DFT results

compound; symmetry; case; theory; computed band gap [eV]
LaTiCu2Ga; I-4m2; at the lattice parameters of LaTiIr2Ga; vdW-DF-cx; 0.0
AgCuAl2Se4; I-42m; -; PBEsol; 0.6
AlO (aluminum monoxide); Immm; -; LDA; 1.9
Ta2IrPtCu2Al2; P-4m2; at the lattice parameters of Zr2IrPtCu2Al2; HSE06; 0.0
YHfNi4Ga2; P-6m2; -; r2SCAN+rVV10; 0.0
Ga3AlP4; R3m; [0001] axis strained uniaxially by -0.8%; PBEsol; 1.4
In3NSb2; I-4m2; -; LDA; 0.0
Hg2SeTe; Pmm2; -; PBEsol; 0.0